First-principles data

We ran PET-OMat-S (machine-learned potential) on Ta substituting for Hf (site 1 of 3) in Hf3Ti2Se9Te [P3m1] (1 in 9) (remark: doubtful: it includes the strain energy of another functional's geometry) and found that its substitutional energy is 1.8 eV.
When Ba substituting for Sr in Sr2PdCuAs2 [P-6m2] (1 in 8) is calculated with r²SCAN, the substitutional energy is 0.2 eV.